formula & space group & system & lab value & functional & remark & result \\
\hline
In3AlO6 & Cm & - & - & r2SCAN+D4 & - & conduction-band effective mass 0.23 m_e \\
SnCa6GeO2 & Fm-3m, no. 225 & Sb incorporated on the Ge sublattice, 1 in 4 & - & DFT (r2SCAN) & doubtful & net spin magnetisation per cell 0.256 μ_B; maximum site-projected spin moment 0.011 μ_B \\
SnZrS2TeSe & - & nanosheet & - & DFT (r2SCAN) & doubtful: it includes the strain energy of another functional's geometry & ΔE_mix vs. isostructural 2D ZrSnS2Se2 and 2D ZrSnS2Te2 9.122 meV atom⁻¹ \\
SnO & Pmn2_1, no. 31 & nanosheet, 2 layers & SnO (P4/nmm): ionisation energy 4.65 eV (film, p-type, measured in air, photoelectron spectroscopy in air) & DFT (LDA) & - & valence band maximum below the vacuum level 5.4 eV \\
Ge13Si3 & P3m1 & As substituting for Ge (site 1 of 13), 2.56% As & - & DFT (PBEsol) & - & cell parameter a 3.987 Å; c-axis lattice parameter 26.07 Å; ⟨dNN⟩ (dopant site, 4-fold coordination) 2.472 Å; change in average atomic volume 0.358 % \\
SnNi3 & P6_3/mmc, no. 194 & As incorporated on the Sn sublattice, 1 in 6 & - & DFT (PBEsol) & - & density of electronic states g(E) within roughly 0.4 eV on either side of the Fermi level 0.773 states/eV per atom \\
RuTiO4 & Cmmm & (010) surface, 13.3 Å film & - & WC & - & magnetization M 0.2 μB per atom \\
ordered Sn0.5Ge0.5Sb & I-42d, no. 122 & - & - & DFT (r2SCAN) & - & density of electronic states g(E) within roughly 0.2 eV on either side of the Fermi level 0.496 states/eV per atom \\
PbCdTe2 & R3m & sheet, 1 layer & - & PBE+D3(BJ) & doubtful & electron affinity 4.6 eV \\
Au2O3 & Fdd2 & (010) surface, 13.0 Å film & - & DFT (PBE) & - & valence band maximum below the vacuum level 6.6 eV \\
Pt3Pd3Fe2 & Fmm2, no. 42 & - & - & DFT (r2SCAN) & doubtful: it includes the strain energy of another functional's geometry & ΔHf -0.2 eV atom⁻¹ \\
ordered Sn0.5Ge0.125Si0.375 & R3m, no. 160 & In incorporated on the Sn sublattice (site 1 of 4), under +1% of biaxial strain in the (0001) plane, 25% In & - & DFT (PBEsol) & - & cell parameter a 4.266 Å; c-axis lattice parameter 42.82 Å; ⟨dNN⟩ (dopant site, 4-fold coordination) 2.794 Å; change in average atomic volume 2.013 % \\
hcp Al & P6_3/mmc, no. 194 & - & Al (Fm-3m): density 2.7 g/cm³ (cast) & DFT (PBEsol) & - & cell parameter a 2.841 Å; c-axis lattice parameter 4.671 Å; calculated density 2.746 g/cm3; average nearest-neighbor distance 2.841 Å; shortest interatomic distance d_min 2.841 Å \\
In2CdSe3S & P1, no. 1 & - & - & MACE-MPA-0+D3(BJ) (machine-learned potential) & - & mean atomic volume 28 Å³ per atom \\
Ga4TeSe2S & P2/m, no. 10 & - & - & PBE+D3(BJ) & - & cell parameter a 6.580 Å; b 3.822 Å; c-axis lattice parameter 16.07 Å; calculated density 4.903 g/cm3; average nearest-neighbor distance 2.460 Å; conventional-cell β 90.69 deg \\
CuPt-type GaAs0.5Sb0.5 & - & Cd incorporated on the Ga sublattice (next to 1 As and 3 Sb), 1 in 14 & - & DFT (PBE) & - & cell parameter a 4.229 Å; c-axis lattice parameter 21.03 Å; ⟨dNN⟩ (dopant site, 4-fold coordination) 2.714 Å; change in average atomic volume 1.046 % \\